Calculated properties

We ran HSE06 hybrid DFT on YZr$_{4}$O$_{9}$ [P1] and found that its density of electronic states g(E) within roughly 0.4 eV on either side of the Fermi level is 0.183 states/eV per atom.

We ran r2SCAN-L on Ta6TiVCo4 [Amm2] and found that its density of electronic states g(E) within roughly 0.4 eV on either side of the Fermi level is 1.046 states/eV per atom and its ΔE$_{mix}$ vs. Fmm2 Ta$_{3}$TiCo$_{2}$ and Fmm2 Ta$_{3}$VCo$_{2}$ is 0.280 meV per atom.